Simulation summary

crystal	symmetry	case	functional	remark	result
cubic ZnCdGa4O8	#216	ε_biax = -3% in the (001) plane	HSE06@PBE	-	calculated smallest direct gap 3.658 eV
rhombohedral SnSi7C8	#160	-0.5% [0001] uniaxial strain	DFT-PBE	doubtful: the gap is so narrow that the bands may be inverted	hole mass (harmonic mean over directions) 0.619 m_e